Calculated properties

Calculations on gaseous MoBr(CO)4⁺ (singlet, cation of: bromotetracarbonylmolybdenum) with ωB97X-D3(BJ) (remark: a ground state's spin is unsure) yield a zero-point energy correction of 0.945 eV.
With r2SCAN on r2SCAN+rVV10 geometries, we obtain for an F atom (bonded to C; one of 3 alike) of intact adsorbed CF3COOH on (2×2)-O_hcp/Ru(0001) at θ_O = 0.25 (coverage = 0.99/nm2) a Bader atomic charge q(F) in the electronic ground state of -0.65 e.
Calculations on an N atom (bonded to 2 C and Si, and to Hf of the surface) of intact adsorbed SiH(NMe2)3 on hydroxylated monoclinic HfO2(-111), with 2.3 terminal OH and 2.3 bridging OH per nm² (coverage 0.76 per nm²) with r2SCAN+rVV10 yield a bond length d(N-C) of 1.49 Å, a bond length d(N-Si) of 1.82 Å, an interatomic distance of the N-Hf bond (adsorbate to substrate) of 2.53 Å and a Δz above the uppermost heavy atom of the adsorbate-free surface of 1.0 Å.
With PBEsol + Boltzmann transport with a constant mean free path, we obtain for KCu2Se2 (I4/mmm, No. 139) (relaxed using the r2SCAN functional) (remark: not checked against measurements) a transverse orbital magnetoresistance ratio averaged over three axes for field times mean free path of 100 T nm of 1.0 %, a transverse orbital magnetoresistance ratio averaged over three axes for field times mean free path of 1000 T nm of 43 %, a longitudinal orbital MR ratio [ρ(B) − ρ(0)]/ρ(0) at Bℓ = 100 T nm, three-axis mean of 0.32 % and a longitudinal orbital MR ratio [ρ(B) − ρ(0)]/ρ(0) at Bℓ = 1000 T nm, three-axis mean of 5.2 %.
With r2SCAN+rVV10, we obtain for GeH4 adsorbed on Si0.5Ge0.5(100)-(2×1) slab with one H adsorbed on each atom of the surface dimers (A = 1.22 nm² per cell) (remark: not checked against measurements; one random arrangement of the alloy) an E_ads of the molecule (negative = bound) of -0.21 eV.
Calculations on a substitutional nitrogen impurity (N_O) in amorphous In-Ga-Zn-O of composition In:Ga:Zn = 1:2:1 (at an O site with original bond lengths of 1.84 and 1.87 Å (Ga–O) and 2.33 Å (Zn–O)) with DD-PBE0 (remark: a learned potential made the glass; not checked against measurements, and a related check on crystals missed; one site in one model) yield a (1-/1+) CTL below the CBM of 1.34 eV and a (1-/1+) CTL above the VBM of 2.50 eV.
Calculations on the Si-terminated C54 TiSi2(111) slab with Hf substituted at one Si site 3.1 Å below the surface (axis convention a < b < c) with RPBE on rescaled rev-vdW-DF2 geometries (remark: the same calculation in rev-vdW-DF2 missed its lab check on pure metals; the clean surface is partly reconstructed) yield a substitution energy of Hf for Si relative to bulk Hf and bulk Si of 0.76 eV and an impurity segregation energy, E(this site) − E(same site type 4.4 Å deep) of -0.46 eV.
Calculations on the Sc-rich antiphase boundary on (1 0 1) with displacement vector 1/2[1 -1 0] in L12 Al3Sc with RPBE (remark: not checked against measurements) yield an anti-phase boundary energy with μ_Al set to that of elemental aluminum of 0.741 J/m^2.